{"formula": "Cr3 N7 Zr4", "sg": "C2/m, no. 12", "case": "-1% strain applied along the [100] axis", "xc": "DFT-PBEsol", "V/N [Å³/atom]": 10.5}
{"formula": "C1 N1 Ta1 W1", "sg": "Pm, no. 6", "case": "+1.5% biaxial strain parallel to (001)", "xc": "DFT-PBEsol", "V/N [Å³/atom]": 10.8}
{"formula": "FeCoPt2B2", "sg": "Fmm2", "xc": "PET-OMat-S (machine-learned potential)", "V/N [Å³/atom]": 11.0}
{"formula": "TiTaRe2", "sg": "Pmmm", "xc": "DFT-PBEsol", "V/N [Å³/atom]": 15.3}